First-principles data

At the PET-OMat-S (machine-learned potential) level, Fe2CoNi (space group P2/m) (+1% uniaxial strain along [010]) shows a volume of 11.4 Å³ per atom. At the PET-OMat-S (machine-learned potential) level, LiBiI4 (space group Imma) (biaxial ε_∥ = -1%, (001) plane) shows a volume of 40.3 Å³ per atom. According to GGA-PBE, HAuO2 (space group Pmn2_1) (10 GPa) has a volume of 9.6 Å³ per atom. At the MACE-MPA-0+D3(BJ) (machine-learned potential) level, Al2TeSe (space group P3m1) shows a volume of 27.5 Å³ per atom.